DFT results

Calculations on CdPd7 (Fm-3m) (-1.2% strain applied along the [110] axis) with GFN1-xTB (tight binding) yield a lowest q = 0 optical phonon frequency ν_opt (minus sign if imaginary) of 66.68 1/cm.
Calculations on ScIr2In (P4/mmm) with r2SCAN yield an E_f of -0.7 eV/atom.
With WC, we obtain for CGeTa2 (P63/mmc) an E_f of -0.6 eV/atom.
Calculations on Ni4Se3O (I-42m) with r2SCAN yield a D_calc of 6.432 g/cm3, a mean NN distance of 2.100 Å, an a of 4.608 Å, a c of 11.86 Å, a mean interatomic distance between oxygen and its 4 nearest neighbouring atoms of 1.991 Å and a mean interatomic distance between selenium and its 4 nearest neighbouring atoms of 2.285 Å.
Calculations on La3S4Sc (Cmmm) (at the lattice parameters of La3YS4) with PBEsol yield a bulk resistivity at room temperature of 26 μΩ-cm.
With r2SCAN+D3(BJ)-ATM, we obtain for ordered Sn0.5Ge0.5S2 (Pc) a cell volume per atom of 25 A^3/atom.
With SevenNet-0 (machine-learned potential), we obtain for AsGa2In3P4 (Imm2) (under biaxial strain of -1.5% in the (001) plane, other dimensions fixed) a lowest q = 0 optical phonon frequency ν_opt (minus sign if imaginary) of 45.86 1/cm.
With HSE06, we obtain for KNa2BP2 (I4/mmm) a computed minimum direct band gap of 2.465 eV.
Calculations on delafossite LuAgO2 (R-3m) with HSE06 yield a highest zone-center phonon frequency of the computed cell of 620.0 1/cm.
Calculations on ZnNiP (I4/mmm) with PET-OMat-S (machine-learned potential) yield an incompressibility of 124 GPa.
With SCAN+rVV10, we obtain for Y2SiSe (I41/amd) a computed bandgap of 0.0 eV.
Calculations on ScTiP2 (R-3m) with r2SCAN+D3(BJ) yield a computed bandgap of 0.0 eV.